First-principles data

Calculations on the ligand-elimination step MoBr* + H* → Mo* + HBr* on Mo(111) with RPBE//rev-vdW-DF2 (remark: this method puts whole depositions too far uphill) yield a Δ$_r$E for separately adsorbed species of 2.49 eV.

Calculations on CH$_3$C(CH)CC(CH$_2$)CH$_3$* dissociation to CH$_3$C(CH)CC(CH)CH$_3$* + H* at the (10-11) surface of ruthenium with r2SCAN+rVV10//rev-vdW-DF2 (remark: not checked against measurements) yield a Δ$_r$E for separately adsorbed species of -0.48 eV.